N on O's site near the interface of amorphous HfO2 on amorphous SiO2, 1.3 Å into the amorphous HfO2 from interface 1, at a site bonded to 3 Hf by HSE06 (remark: one site in one model) → net spin magnetic moment in charge state +1 0.00 μ_B, shortest bond length of the N atom, to O, charge state +1 1.393 Å, intrinsic atomic orbital charge, N atom, q = +1 -0.51 e
Si vacancy near the interface of a SiO$_2$ layer on 4H-SiC(11$\bar{2}$0), in 4H-SiC, 3.8 Å from interface 1, site coordinated by 4 C by HSE06 (remark: one site in one model) → net spin magnetic moment in charge state -3 1 μ_B, minimum C–C distance across the vacancy (q = -3) 3.31 Å, maximum Hirshfeld spin moment on a single atom (C), charge state -3 0.55 μ_B